Calculations on initially bare Si0.5Ge0.5(100), with buckled dimers (p(2×2)), after adsorbing 8.2 Cl per nm² (1.23 nm² cell) with RPBE//r2SCAN+rVV10 (remark: a rebuilt layer, which a real surface needn't reach; one random arrangement of the alloy; r2SCAN+rVV10 missed its lab check on level shifts) yield a shift of the vacuum level from the unmodified surface (against the potential deep in the slab) of 0.51 eV.
With RPBE//r2SCAN+rVV10, we obtain for initially bare α-MoO3(010), after replacing 7.0 O per nm² by S (in-plane supercell area: 1.29 nm2) (remark: the slab may be too thin) a shift of the vacuum level from the unmodified surface (against the potential deep in the slab) of -0.87 eV.
Calculations on the clean monoclinic WO$_3$(001) surface after O-to-S exchange at 5.5 sites per nm² (in-plane supercell area: 1.08 nm2) with rev-vdW-DF2//r2SCAN+rVV10 yield a shift of the vacuum level from the unmodified surface (against the potential deep in the slab) of -0.82 eV.
With rev-vdW-DF2//r2SCAN+rVV10, we obtain for initially bare GaN(10-10), after replacing 3.0 N per nm² by 3 Br each (0.99 nm² cell) (remark: a rebuilt layer, which a real surface needn't reach) a shift of the vacuum level from the unmodified surface (against the potential deep in the slab) of 0.93 eV.